Computed values

Formula & Symmetry & System & Theory & Remark & Result \\
\hline
hexagonal Y$_3$CuGa$_2$Al$_3$ & P$\bar{6}$2m, #189 & (10$\bar{1}$0) face, 6.0 Å film & r2SCAN & - & mean nearest-neighbour distance 2.735 Å; vertical distance between the film's topmost and bottommost nuclei 4.849 Å; shortest interatomic contact 2.661 Å \\
orthorhombic HfZr$_3$NbN$_5$ & Imm2, #44 & (010) face, 9.0 Å film & r2SCAN & - & mean nearest-neighbour distance 2.203 Å; vertical distance between the film's topmost and bottommost nuclei 7.199 Å; shortest interatomic contact 2.105 Å \\
hexagonal BaPd$_2$Ge & P6$_3$/mmc, #194 & (11$\bar{2}$0) face, 10.9 Å film & r2SCAN & - & mean nearest-neighbour distance 2.717 Å; vertical distance between the film's topmost and bottommost nuclei 9.249 Å; shortest interatomic contact 2.504 Å \\
monoclinic Hf$_2$RuAu$_6$ & C2/m, #12 & (100) face, 12.0 Å film & r2SCAN & - & mean nearest-neighbour distance 2.772 Å; vertical distance between the film's topmost and bottommost nuclei 11.20 Å; shortest interatomic contact 2.664 Å \\
orthorhombic TaMoS$_4$ & Pmma, #51 & 2D form, 3 layers & r2SCAN+D3(BJ) & - & mean nearest-neighbour distance 2.423 Å; thickness d from the bottommost to the topmost atom 15.33 Å; mean interlayer spacing ⟨d⟩ 6.108 Å \\
SrCa8Pd6 & R-3 & (0001) surface, 12.0 Å film & r2SCAN & - & mean nearest-neighbour distance 2.963 Å; vertical distance between the film's topmost and bottommost nuclei 10.11 Å; shortest interatomic contact 2.944 Å \\
La3PAs2 & Immm & (100) surface, 8.6 Å film & r2SCAN & - & mean nearest-neighbour distance 2.896 Å; vertical distance between the film's topmost and bottommost nuclei 6.386 Å; shortest interatomic contact 2.854 Å \\
tetragonal TaFe$_2$Pt & I$\bar{4}$m2, #119 & (100) face, 3.7 Å film & PBEsol & - & mean nearest-neighbour distance 2.466 Å; vertical distance between the film's topmost and bottommost nuclei 1.884 Å; shortest interatomic contact 2.424 Å \\
hexagonal Ca$_2$RhAl$_3$ & P6$_3$/mmc, #194 & (10$\bar{1}$0) face, 14.4 Å film & r2SCAN & - & mean nearest-neighbour distance 2.802 Å; vertical distance between the film's topmost and bottommost nuclei 12.98 Å; shortest interatomic contact 2.609 Å \\
monoclinic HfNbCoSi$_2$ & C2/m, #12 & (010) face, 3.8 Å film & r2SCAN & - & mean nearest-neighbour distance 2.390 Å; vertical distance between the film's topmost and bottommost nuclei 2.445 Å; shortest interatomic contact 2.266 Å \\
rhombohedral La$_2$NiZnO$_6$ & R$\bar{3}$, #148 & (11$\bar{2}$0) face, 5.5 Å film & r2SCAN & - & mean nearest-neighbour distance 1.959 Å; vertical distance between the film's topmost and bottommost nuclei 4.716 Å; shortest interatomic contact 1.819 Å \\
rhombohedral HgZn$_4$SeTe$_4$ & R3m, #160 & (11$\bar{2}$0) face, 6.4 Å film & HSE06 & - & mean nearest-neighbour distance 2.575 Å; vertical distance between the film's topmost and bottommost nuclei 5.087 Å; shortest interatomic contact 2.397 Å \\
CdHgSeTe & R3m & (11-20) surface, 6.7 Å film & r2SCAN & - & mean nearest-neighbour distance 2.665 Å; vertical distance between the film's topmost and bottommost nuclei 5.026 Å; shortest interatomic contact 2.597 Å \\
CoPt4Ni & P4/mmm & (110) surface, 7.7 Å film & r2SCAN & - & mean nearest-neighbour distance 2.573 Å; vertical distance between the film's topmost and bottommost nuclei 5.733 Å; shortest interatomic contact 2.546 Å \\
FeB-type ZrGe & - & (001) face, 10.7 Å film & r2SCAN & - & mean nearest-neighbour distance 2.715 Å; vertical distance between the film's topmost and bottommost nuclei 9.232 Å; shortest interatomic contact 2.632 Å \\
hexagonal Sc$_6$RuGa$_2$ & P$\bar{6}$2m, #189 & (10$\bar{1}$0) face, 6.6 Å film & r2SCAN & - & mean nearest-neighbour distance 2.730 Å; vertical distance between the film's topmost and bottommost nuclei 5.060 Å; shortest interatomic contact 2.649 Å \\
BaGaAlTe4 & P4/nbm & (100) surface, 12.6 Å film & HSE06 & - & mean nearest-neighbour distance 2.763 Å; vertical distance between the film's topmost and bottommost nuclei 11.52 Å; shortest interatomic contact 2.621 Å \\
trigonal TiTaW & P3m1, #156 & (11$\bar{2}$0) face, 4.5 Å film & r2SCAN & - & mean nearest-neighbour distance 2.564 Å; vertical distance between the film's topmost and bottommost nuclei 2.174 Å; shortest interatomic contact 2.560 Å \\
tetragonal Cs$_2$AuBr$_7$ & I4/mmm, #139 & (100) face, 8.0 Å film & HSE06 & - & mean nearest-neighbour distance 2.738 Å; vertical distance between the film's topmost and bottommost nuclei 7.389 Å; shortest interatomic contact 2.447 Å \\
tetragonal SrPdAl$_3$ & I4mm, #107 & (100) face, 13.0 Å film & r2SCAN & - & mean nearest-neighbour distance 2.680 Å; vertical distance between the film's topmost and bottommost nuclei 11.14 Å; shortest interatomic contact 2.467 Å \\
tetragonal Ca$_3$SnSe$_4$ & P4/mmm, #123 & (110) face, 14.7 Å film & HSE06 & - & mean nearest-neighbour distance 2.913 Å; vertical distance between the film's topmost and bottommost nuclei 11.96 Å; shortest interatomic contact 2.807 Å \\
orthorhombic Fe$_2$Co$_5$Ge & Pbam, #55 & (100) face, 7.3 Å film & PBEsol & - & mean nearest-neighbour distance 2.345 Å; vertical distance between the film's topmost and bottommost nuclei 6.549 Å; shortest interatomic contact 2.307 Å \\
BaPdGe$_3$ & - & (100)-oriented slab, about 9 Å thick, with Rh for the outermost Pd & PBEsol & - & mean nearest-neighbour distance 2.654 Å; thickness d from the bottommost to the topmost atom 6.906 Å; substituent–host NN distance in the slab 2.399 Å \\
trigonal PtB & P$\bar{3}$m1, #164 & (11$\bar{2}$0) face, 6.1 Å film & r2SCAN & - & mean nearest-neighbour distance 1.960 Å; vertical distance between the film's topmost and bottommost nuclei 4.513 Å; shortest interatomic contact 1.846 Å \\
monoclinic ZrS$_3$ & P2$_1$/m, #11 & 2D form, 1 layer & r2SCAN+D3(BJ) & - & mean nearest-neighbour distance 2.333 Å; thickness d from the bottommost to the topmost atom 5.909 Å; length of lattice vector a 3.632 Å; lattice parameter b 5.145 Å \\
orthorhombic La$_2$AgAs & Cmcm, #63 & (110) face, 8.0 Å film & r2SCAN & - & mean nearest-neighbour distance 2.915 Å; vertical distance between the film's topmost and bottommost nuclei 6.505 Å; shortest interatomic contact 2.777 Å \\
orthorhombic WRh$_3$ & Pmmn, #59 & (001) face, 14.2 Å film & r2SCAN & - & mean nearest-neighbour distance 2.649 Å; vertical distance between the film's topmost and bottommost nuclei 12.51 Å; shortest interatomic contact 2.621 Å \\
tetragonal LaRh$_2$Si$_2$N & I4/mmm, #139 & (100) face, 8.0 Å film & r2SCAN & - & mean nearest-neighbour distance 2.070 Å; vertical distance between the film's topmost and bottommost nuclei 6.242 Å; shortest interatomic contact 1.754 Å \\
monoclinic In$_3$AlN$_2$As$_2$ & Cm, #8 & (010) face, 5.5 Å film & r2SCAN & - & mean nearest-neighbour distance 2.139 Å; vertical distance between the film's topmost and bottommost nuclei 4.843 Å; shortest interatomic contact 1.828 Å \\
rhombohedral Co$_5$Pd$_3$ & R3m, #160 & (11$\bar{2}$0) face, 6.5 Å film & r2SCAN & - & mean nearest-neighbour distance 2.413 Å; vertical distance between the film's topmost and bottommost nuclei 5.548 Å; shortest interatomic contact 2.266 Å \\
tetragonal LaCuNiGe$_2$ & P4/nmm, #129 & (100) face, 4.2 Å film & r2SCAN & - & mean nearest-neighbour distance 2.463 Å; vertical distance between the film's topmost and bottommost nuclei 3.016 Å; shortest interatomic contact 2.321 Å \\
cubic YbPt$_3$ & Pm$\bar{3}$m, #221 & (111) face, 4.7 Å film & r2SCAN & doubtful & mean nearest-neighbour distance 2.773 Å; shortest interatomic contact 2.725 Å \\